According to HSE, hexagonal BaAgP in P6₃/mmc, hexagonal has a calculated band gap of 0.75 eV.